Computed values

Br substituting for S (Br_S) in 1T-hafnium disulfide was studied in HSE06, where its Br–Hf nearest-neighbour bond length for charge +1 equals 2.79 Å, its Br displacement from the ideal lattice site, charge state +1 equals 0.16 Å, its Br–Hf nearest-neighbour bond length for charge 0 equals 2.80 Å and its Br displacement from the ideal lattice site, charge state 0 equals 0.16 Å.